In2SnO5 (Cmcm), (001) surface, 5.2 Å film; DFT (r2SCAN); surface formation energy 1.42 J/m²
trigonal Ta<sub>2</sub>N (ditantalum nitride) (No. 162), (10-11) surface, 10.0 Å thick film; r²SCAN+SOC (remark: doubtful: it includes the strain energy of another functional's geometry); surface formation energy 3.05 J/m²
orthorhombic Rb<sub>2</sub>PdSe<sub>2</sub> (No. 71), (100) surface, 7.6 Å thick film; DFT-LDA (remark: doubtful: it includes the strain energy of another functional's geometry); surface formation energy 0.82 J/m²
tetragonal BaAg<sub>2</sub>In<sub>2</sub> (No. 129), (100) surface, 7.2 Å thick film; WC (remark: doubtful: it includes the strain energy of another functional's geometry); surface formation energy 0.81 J/m²
orthorhombic PdAg<sub>5</sub> (No. 65), (100) surface, 8.1 Å thick film; PET-OMat-S (machine-learned potential); surface formation energy 0.90 J/m²
SrSc4Ni5 (P4/mmm), (110) surface, 4.5 Å film; WC (remark: doubtful: it includes the strain energy of another functional's geometry); surface formation energy 1.28 J/m²
rock-salt americium phosphide, (110) surface, 6.0 Å thick film; DFT (PBEsol); surface formation energy 1.43 J/m²
tetragonal InSn<sub>2</sub>Te<sub>4</sub> (No. 122), (110) surface, 3.7 Å thick film; PET-OMat-S (machine-learned potential); surface formation energy 0.20 J/m²
tetragonal HfZr<sub>4</sub>C<sub>4</sub> (No. 87), (001) surface, 9.3 Å thick film; hybrid DFT (HSE06) (remark: doubtful: it includes the strain energy of another functional's geometry); surface formation energy 1.76 J/m²
tetragonal LaTiGe (No. 129), (100) surface, 10.3 Å thick film; MACE-MPA-0 (machine-learned potential); surface formation energy 1.16 J/m²
monoclinic Ta<sub>2</sub>WMo<sub>6</sub> (No. 12), (110) surface, 8.4 Å thick film; DFT (PBEsol); surface formation energy 3.48 J/m²
tetragonal Ti<sub>4</sub>TaCo<sub>5</sub> (No. 123), (110) surface, 8.2 Å thick film; DFT (PBEsol); surface formation energy 2.10 J/m²
orthorhombic ScBiO<sub>3</sub> (No. 62), (100) surface, 11.7 Å thick film; DFT-LDA (remark: doubtful: it includes the strain energy of another functional's geometry); surface formation energy 1.24 J/m²
tetragonal W<sub>4</sub>Mn (No. 87), (100) surface, 3.4 Å thick film; DFT (r2SCAN); surface formation energy 3.24 J/m²
monoclinic NbVC (No. 12), (010) surface, 7.5 Å thick film; DFT (r2SCAN); surface formation energy 3.09 J/m²
orthorhombic BaPt<sub>3</sub>As (No. 63), (110) surface, 10.9 Å thick film; MACE-MPA-0 (machine-learned potential); surface formation energy 0.74 J/m²
tetragonal Zr<sub>4</sub>CuGa (No. 124), (101) surface, 4.1 Å thick film; hybrid DFT (HSE06) (remark: doubtful: it includes the strain energy of another functional's geometry); surface formation energy 1.72 J/m²
monoclinic Ca<sub>4</sub>PtAu (No. 15), (001) surface, 5.5 Å thick film; DFT (r2SCAN); surface formation energy 0.67 J/m²
monoclinic TiMo<sub>2</sub>NbC<sub>4</sub> (No. 12), (010) surface, 6.1 Å thick film; DFT (r2SCAN); surface formation energy 3.00 J/m²
monoclinic Rb<sub>2</sub>CdZn<sub>2</sub>O<sub>4</sub> (No. 12), (110) surface, 9.8 Å thick film; DFT (PBEsol) (remark: doubtful: the reference from which the result counts may be unsound); surface formation energy 0.48 J/m²
Sr2Ni2Sn2N (C2/m), (010) surface, 8.3 Å film; r²SCAN+rVV10; surface formation energy 1.23 J/m²
orthorhombic K<sub>2</sub>Pd<sub>3</sub>Se<sub>4</sub> (No. 69), (110) surface, 5.5 Å thick film; DFT (r2SCAN); surface formation energy 0.69 J/m²
orthorhombic ScSbTe<sub>3</sub> (No. 62), (010) surface, 8.4 Å thick film; DFT (PBEsol); surface formation energy 0.43 J/m²
cubic MgRh<sub>2</sub>In (No. 225), (110) surface, 6.6 Å thick film; DFT (r2SCAN); surface formation energy 1.66 J/m²